Q: What does r2SCAN+U give for CdCrPuO$_{6}$ (cadmium chromium plutonium oxide) (P$\bar{3}$1c)?
A: The cadmium 4d occupation number per atom is 9.9, the VBM-referenced center of mass of the occupied Cd 4d partial DOS is -7.21 eV, the chromium 3d occupation number per atom is 4.0, the VBM-referenced center of mass of the occupied Cr 3d partial DOS is -2.59 eV, the plutonium 6d occupation number per atom is 1.6 and the VBM-referenced center of mass of the occupied Pu 6d partial DOS is -4.62 eV.